Calculations on the etch step (*Si)2(*SiH)SiH + H2O(g) → (*Si)2SiH(OH) + *SiH2 (H2O breaking the Si-Si dimer bond) on dimer-reconstructed Si(100)-(2×1) surface with each dimer atom capped by one H (1.18 nm² cell) with HSE06-D3(BJ)//r2SCAN+rVV10 (remark: not checked against measurements) yield an energy of adsorption before the reaction step (negative if bound) of -0.23 eV, an E(product) − E(separated reactants) of -0.67 eV and an energy change of reaction from isolated reactants to product, best site found of -0.72 eV. Calculations on the etch step (*O)2SiF(OH) + HF(g) → (*O)2SiF2 + H2O(g) (HF replacing OH) on amorphous SiO2 with 4.1 OH per nm² (at a site where one Si atom starts bonded to F at 1.59, O at 1.59, O at 1.61, O at 1.63 Å, 1.45 nm² cell) with rev-vdW-DF2//r2SCAN+rVV10 (remark: not checked against measurements; one patch of a glass that a learned potential made; one site of one small amorphous model; the reference surface relaxed to a lower form; the surface is metastable, as it has a lower form) yield an energy of adsorption before the reaction step (negative if bound) of -0.46 eV, a ΔEr from isolated reactants to desorbed products of -0.20 eV, an energy of reaction from the isolated reactants to the adsorbed products, without desorption of -0.46 eV and a reaction energy of the product desorption step of 0.26 eV.